Simulation summary

## (Sr, Sn) co-doped layered hexagonal AlN with 8.33% Sr and 8.33% Sn on the cation sites, layers held flat, cell and ions relaxed to zero stress, single Al<sub>40</sub>Sr<sub>4</sub>Sn<sub>4</sub>N<sub>48</sub> SQS cell
HSE06 on r2SCAN+rVV10 geometries results
remark: not checked against measurements
valence band offset relative to the wurtzite phase (anion-aligned): 0.50 eV
ΔE<sub>c</sub> relative to wurtzite (anion-aligned): 0.32 eV

## zb-AlN:Ca,Ge with Ca on 25% and Ge on 25% of cation sites, cell and ions relaxed to zero stress, single Al<sub>24</sub>Ca<sub>12</sub>Ge<sub>12</sub>N<sub>48</sub> SQS cell
HSE06 on r2SCAN+rVV10 geometries results
remark: not checked against measurements
valence band offset relative to the wurtzite phase (anion-aligned): 0.20 eV
ΔE<sub>c</sub> relative to wurtzite (anion-aligned): 0.06 eV

## nonpolar layered hexagonal Zn<sub>0.67</sub>Mg<sub>0.33</sub>O in which the layers are held flat, lithium substitutes for 8.33% of the cations and 4.17% of the oxygen sites are left empty to compensate, cell and ions relaxed to zero stress, single Zn<sub>28</sub>Mg<sub>16</sub>Li<sub>4</sub>O<sub>46</sub> SQS cell
HSE06 on r2SCAN+rVV10 geometries results
remark: not checked against measurements
valence band offset relative to the wurtzite phase (anion-aligned): 0.37 eV
ΔE<sub>c</sub> relative to wurtzite (anion-aligned): -0.18 eV

## rock salt-type AlN:Ga,Y (16.7% Ga, 16.7% Y, relative to all cations), cell and ions relaxed to zero stress, single Al<sub>32</sub>Ga<sub>8</sub>Y<sub>8</sub>N<sub>48</sub> SQS cell
HSE06 on r2SCAN+rVV10 geometries results
remark: not checked against measurements
valence band offset relative to the wurtzite phase (anion-aligned): 0.54 eV
ΔE<sub>c</sub> relative to wurtzite (anion-aligned): 0.13 eV

## zinc blende Zn0.67Mg0.33O with La on 12.5% of the cation sites and compensating vacancies on 6.25% of the cation sites, stress-free, one quasi-random Zn23Mg16La6O48 cell
HSE06 on r2SCAN+rVV10 geometries results
remark: not checked against measurements
valence band offset relative to the wurtzite phase (anion-aligned): -0.32 eV
ΔE<sub>c</sub> relative to wurtzite (anion-aligned): -0.03 eV

## rock salt-type GaN:Li,Hf (2.08% Li, 4.17% Hf, relative to all cations), cell and ions relaxed to zero stress, single Ga<sub>45</sub>Hf<sub>2</sub>LiN<sub>48</sub> SQS cell
HSE06 on r2SCAN+rVV10 geometries results
remark: not checked against measurements
valence band offset relative to the wurtzite phase (anion-aligned): -0.22 eV
ΔE<sub>c</sub> relative to wurtzite (anion-aligned): -1.18 eV